Computed values

According to DFT (r2SCAN), a free-standing 1.09 nm thick (112) film of NbP (space group I41md) (10 atomic layers, unlike faces with the top one Nb-terminated) (remark: magnetic here, unlike the bulk, perhaps spuriously; functionals differ widely on its moments) has an electronic density of states at the Fermi energy, N(EF) of 0.557 states/(eV atom).
At the RPBE//rev-vdW-DF2 level, the CHCHCHC adsorbate on Cu(111) (remark: the same calculation in rev-vdW-DF2 missed its lab check) shows a formation energy ΔEf with respect to gaseous CH4 and H2 of 7.59 eV.
According to rev-vdW-DF2, the sublimation 1/2 Ga2(dmae)2Cl4(s) → GaC4Cl2H10NO(g) (molecular solid, space group: P21/c, formula units per primitive cell: 2) (remark: this method missed its lab check on differences between like compounds; probably too high, as the crystal has no thermal expansion or disorder) has a Δ_subS at 298 K and 1 bar of 212 J/(mol K).
At the DFT (r2SCAN) level, Ni_i in AlSb (aluminum antimonide) (space group F-43m) (neutral charge state) shows a Ni-Al bond length (3 nearest Al atoms) of 2.51 Å, a k_stretch(Ni–Al) for the 3 nearest Al atoms of 1.4 eV/Å², a Ni-Sb bond length (3 nearest Sb atoms) of 2.61 Å and a k_stretch(Ni–Sb) for the 3 nearest Sb atoms of 2.6 eV/Å².
At the rev-vdW-DF2 on r²SCAN+rVV10 geometries level, one Ar atom in hydrogenated amorphous silicon carbonitride (a-SiCN:H, 21 at.% H, Si46N32C26H28 cell) (deepest energy well in a single cell, centered 2.35 Å from the closest atom of the undisturbed matrix, with a closest contact of 2.39 Å between Ar and H) (remark: not checked against measurements; the glass is a bond-switching model) shows an E_sol (vs. free gas, < 0 if bound) of -0.24 eV.
At the detailed balance with unit sticking on rev-vdW-DF2 level, surface-bound O2 on silicon-terminated NiSi2(111) (remark: this method missed its lab check on binding energies; some starts fell apart, so it may be short-lived) shows a log10 k_des(200 °C) in s⁻¹ of -4.5, a log10 k_des(300 °C) in s⁻¹ of -1.1 and a log10 k_des(400 °C) in s⁻¹ of 1.3.
At the DD-r²SCAN level, C on N's site next to interstitial H in BN (space group F-43m) (in its lowest form at each charge) (remark: not checked against measurements) shows a relaxation volume of the defect with charge 0 of 3.8 Å^3, a (dE_f/dε_∥)_min over orientations, (001) biaxial strain, tension positive, q = 0 of -188 meV/%, a biaxial strain coefficient of the defect formation energy ((001) plane, tensile positive), highest value over all orientations, charge state 0 of -138 meV/%, a dE_f/dε for uniaxial stress ∥ [110] (ε > 0 in tension, q = 0, min. over orientations) of -117 meV/% and a strain sensitivity of the defect formation energy under [110] uniaxial tensile stress, signed maximum over orientations (q = 0) of -70 meV/%.
According to ωB97M-V//ωB97X-D3(BJ), the reactant complex of the gas-phase ligand exchange RuCl2(CO)3 + AlH3 → RuHCl(CO)3 + AlH2Cl (singlet) (remark: not checked against measurements) has an enthalpy relative to the separated reactants at 298 K of -69.8 kJ/mol.
According to r²SCAN+rVV10, the reaction Si-Si + H2O → Si-OH + H-Si of one molecule with one Si-Si bond in non-crystalline SiOₓ of composition x = 1.5 (Si44O66 cell) (at one 2.42 Å bond picked for a low transition state and for a low product, with the attacked Si bonded to 2 O and 2 Si, and the leaving Si to 2 O and 2 Si at angles of 102°, 111° and 117° to the bond, at the transition state) (remark: the glass is a bond-switching model) has a partial charge of the attacked silicon from Bader analysis of 2.17 e, a leaving Si Bader charge of 1.62 e, a Bader charge q of the O from the incoming molecule of -1.33 e and a partial charge (Bader) on the transferred H of 0.32 e.
According to optB88-vdW on rev-vdW-DF2 geometries, an ordered monolayer of the amine C8H19N (R-NH2 → RNH2*, R = octyl) on bare Cu2O(111) surface (remark: not checked against measurements; a non-stoichiometric surface may be more stable; a small difference, which magnifies errors; at one density or more, not every molecule is bonded to the surface; at one density or more, includes a rearrangement of the surface) has a reaction energy ΔEr per molecule inserted into the monolayer (from 3.23 to 4.84 molecules/nm², negative if downhill) of -1.5 eV.
At the DFT (PBEsol) level, Sc+Ta co-substituted HfO2 with the tetragonal P42/nmc structure (cation-site fractions: 3.12% Sc, 3.12% Ta) (cell and ions relaxed to zero stress, single Hf30ScTaO64 SQS cell) (remark: the same calculation in r2SCAN+rVV10 missed its lab check) shows an E − E_Pca2_1 of 72.9 meV per formula unit.
According to r²SCAN+rVV10 on rescaled PBEsol geometries, the step along [1-10] on the (110) surface of WSi2 (C11b structure, unreconstructed, one layer high, from the vicinal (3 3 -2) surface with terraces 11.7 Å wide, third lowest-energy edge termination in PBEsol at midway chemical potentials, whose least coordinated atom is W with 5 neighbours, with 1 fewer Si atom per period than the crystal and its terraces would have) (remark: this method missed its lab check; the unreconstructed terrace may be unstable against steps) has a step formation energy per period at chemical potentials midway between the elemental limits of 1772 meV, a step line energy at the midpoint of the chemical potential range bounded by the pure elements of 390.4 meV/Å, a ledge energy per edge period in equilibrium with a pure tungsten reservoir of 1525 meV and a ledge energy per edge period in equilibrium with a pure silicon reservoir of 2019 meV.
At the r²SCAN+rVV10 level, Ge+Ti co-substituted Hf0.5Zr0.5O2 with the tetragonal P42/nmc structure (cation-site fractions: 6.25% Ge, 6.25% Ti) (cell and ions relaxed to zero stress, single Hf14Zr14Ge2Ti2O64 SQS cell) (remark: not checked against measurements; the cell is held, and may deform if free) shows a mean high-frequency relative permittivity of 4.96.
According to CCSD(T)//ωB97X-D3(BJ), the gas-phase dissociation Hmmp → (CH3)2COH + CH2OMe (parent molecule: 1-methoxy-2-methyl-2-propanol) (remark: not checked against measurements) has a dissociation energy at 0 K of 3.61 eV.
According to DFT (r2SCAN), migration of the tin interstitial in hexagonal lanthanum oxide (space group P-3m1) (path: the lowest for long-range travel within one plane, charge +4) (remark: a rival form or path lies close; it may have changed its form; not checked against measurements) has a diffusion barrier at +2% equibiaxial strain in the (001) plane of 1.650 eV.
At the DFT (r2SCAN) level, Ta_i in 4H-silicon carbide (polytype 4H, total charge Q = -1) shows a C Bader charge (mean of 3 atoms, 2.2 Å from defect centre) of -2.67 e, a Si Bader charge (mean of 3 atoms, 2.3 Å from defect centre) of 2.56 e, a C Bader charge (mean of 3 atoms, 2.4 Å from defect centre) of -2.59 e, a Si Bader charge (mean of 3 atoms, 2.4 Å from defect centre) of 2.46 e, a Si Bader charge (mean of 3 atoms, 3.7 Å from defect centre) of 2.73 e and a C Bader charge (mean of 3 atoms, 3.7 Å from defect centre) of -2.74 e.
At the PBEsol + Boltzmann transport with electron-phonon scattering level, Heusler Cu2ZrAl (space group Fm-3m) (remark: the same calculation in r2SCAN missed its lab check) shows a phonon contribution to the electrical resistivity at 295 K of 17.4 uOhm cm and an electron mean free path at 295 K, ρλ/ρph of 6.95 nm.
According to ωB97X-D3(BJ), gaseous MoHF⁻ (sextet, anion of: fluorohydridomolybdenum) has a ZPVE of 0.146 eV.
According to rev-vdW-DF2//r²SCAN+rVV10, the reaction O(surface) + H2S(g) → S(surface) + H2O(g) on initially bare anatase TiO2(101), after replacing 3.4 O per nm² by S (simulation cell with a 1.16 nm² cross-section parallel to the surface) (remark: not checked against measurements) has a mean reaction energy between zero coverage and this coverage of 0.23 eV and a mean reaction energy between 2.6 nm⁻² and this coverage of 0.27 eV.
At the r²SCAN-D4/SMD//B3LYP-D4 with no outer waters level, the aqueous conversion of [Zn(C2H2N3)(H2O)5]⁺ (octahedral, singlet, ligand bound by 1 ring N) to [Zn(C2H3N3)(OH)(H2O)2]⁺ (tetrahedral, singlet, ligand bound by 1 ring N, protonated at ring N) (balanced by liquid water; ligand, in any protonation state: 1,2,4-triazole) (remark: not checked against measurements) shows a standard-state Gibbs free energy change (25 °C) of 11.0 kJ/mol.
At the DFT (r2SCAN) level, an In atom (bonded to 5 O at 2.09 to 2.18 Å) (the lower in coupling of 2 such) in amorphous mixed oxide of indium, gallium and zinc in the atomic proportions 2:1:2 (pristine, quenched model 3) (remark: such values missed their lab check, which had only other elements; a learned potential made the glass) shows a ¹¹⁵In quadrupole coupling C_Q (eQV_zz/h) of 171 MHz and a quadrupolar asymmetry parameter ηQ of 0.78.
According to harmonic transition-state theory on r²SCAN+rVV10//rev-vdW-DF2, the reaction Me-amd* → CH3NC(CH2)NCH3* + H* on Si-terminated IrSi(011) (axes b < a < c) (Me-amd: N,N'-dimethylacetamidinate) (remark: the same calculation in rev-vdW-DF2 missed its lab check on barriers) has a log10 of the forward rate constant in s⁻¹ at 200 °C of 1.2, a log10 of the forward rate constant in s⁻¹ at 300 °C of 3.2, a log10 of the forward rate constant in s⁻¹ at 400 °C of 4.6 and a log10 of the reverse rate constant in s⁻¹ at 300 °C, per site at unit coverages of 7.2.
According to r²SCAN molecular dynamics, the recoil ejection of N from the surface of bare AlN(10-10) (kick 50° from the outward normal at a random open azimuth to the N atom, which has 3 N-Al bonds to the surface and is outermost, 0.93 nm² cell at 0 K, one trajectory after a recoil of 10.58 eV) has a force on N at 88.5 fs (positive back toward the surface) of 0.24 eV/Å.
According to HSE06 ΔSCF on r²SCAN+rVV10 geometries, a Hf atom (bonded to 4 Cl, and to 2 O of the surface) of intact adsorbed HfCl4 on dimerized Si(100) (2×1) fully covered by OH/H pairs, one per dimer, with the OH groups in line along one side of the row (adsorbate coverage of 0.85 per nm²) (remark: its lab check passed, but had no case like this; its calibration, in a metal, may not carry over; less sure, as electrons probably drifted into a level that the hole pulls down; less sure for a transition metal in a compound) has an EB(Hf 4f7/2) (adsorbate-free surface E_vac = 0, calibrated to one experimental line) of 21.76 eV.